* tetragonal ordered CaRh2Sn0.5Ge1.5 (#115), 119Sn Mössbauer spectrum: r²SCAN Sn isomer shift relative to CaSnO3 or SnO2 1.66 mm/s, electric quadrupole splitting at the tin nucleus 1.08 mm/s, tin electric field gradient (V_zz) -13.0 ×10²¹ V/m², electric field gradient asymmetry η at the tin nucleus 0.00
* trigonal sodium copper magnesium fluoride (NaCuMgF6) (#149): r2SCAN shifted to the HSE06 gap index of refraction at 589 nm for light polarized perpendicular to the c-axis 1.55, refractive index along the c axis at 589 nm 1.50
* hexagonal Rb2CmF6 (#189): r²SCAN F 2p PDOS per atom integrated over occupied states 5.6, centroid of the occupied F 2p PDOS (E_VBM = 0) -1.53 eV
* cubic ordered Nb3Ga0.5Al0.5 (#200): r²SCAN g(E_F) 1.44 per eV per atom
* orthorhombic Co-Pd-Cu compound CoPd5Cu6 (#71): r²SCAN plasma frequency ω_p 5.21 eV, v_F,rms 7.35 ×10⁵ m/s, ρ_0λ product 13.8 ×10⁻¹⁶ Ω m², smallest intraband plasma frequency 5.05 eV, ħω_p (max) 5.39 eV, ρ_0λ along the best axis 13.1 ×10⁻¹⁶ Ω m²
* orthorhombic calcium yttrium copper sulfide (CaYCuS3) (#62): r2SCAN shifted to the HSE06 gap theoretical optical absorption onset relative to E_g 0.56 eV, absorption threshold for vertical transitions at α = 10 μm⁻¹ 3.56 eV, direct optical absorption coefficient α at λ = 589 nm 0.016 per μm, ideal solar cell efficiency for a 0.5 μm thick absorber with direct absorption only 9.4 %
* rhombohedral potassium dysprosium oxide (KDyO2) (#166): r²SCAN energy spacing of the two uppermost valence bands 0.00 eV
* trigonal cesium copper cadmium chloride (CsCuCdCl6) (#149): r2SCAN+rVV10 in-plane (ab) hole effective mass 7.1 m_e
* cubic La-Co-Ru-Al compound La2CoRuAl6 (#225): r²SCAN net magnetic moment μ 0.03 μB/atom
* La6CoIn2C (R-3): r²SCAN mean imaginary dielectric constant ε₂ due to interband transitions at wavelengths of 800 to 2500 nm 34
* tetragonal ordered Fe2NiGe0.5Si0.5 (#115): r²SCAN mean imaginary dielectric constant ε₂ due to interband transitions at wavelengths of 800 to 2500 nm 16
* tetragonal Hf-Co-Cu compound HfCo2Cu (#123): r²SCAN L* value 82, a* (CIELAB colour) 0.00, b* value 5, CIELAB chroma C* 5
* tetragonal Cu-Au compound Cu4Au (#87): r²SCAN shear modulus of elasticity 43.6 GPa, E-modulus 120 GPa, Poisson's ratio ν 0.38, mass per unit volume 11.8 g/cm^3, bulk modulus 161 GPa, universal anisotropy 1.7
* rhombohedral Ca-Sc-Pd-Ga compound CaSc2Pd4Ga (#166): r²SCAN ⟨q_Bader⟩(Ca) 1.34 e, ⟨q_Bader⟩(Sc) 1.60 e, ⟨q_Bader⟩(Pd) -1.20 e, ⟨q_Bader⟩(Ga) 0.25 e
* monoclinic CsRe3Se4Br2 (#14): r2SCAN+rVV10 mean Bader basin volume V_Bader of Cs 38.5 Å^3, mean Bader basin volume V_Bader of Re 14.1 Å^3, mean Bader basin volume V_Bader of Se 29.9 Å^3, mean Bader basin volume V_Bader of Br 37.2 Å^3
* Na3Cr2ZrSe6 (C2/m): r²SCAN cell volume per atom 22.0 Å^3/atom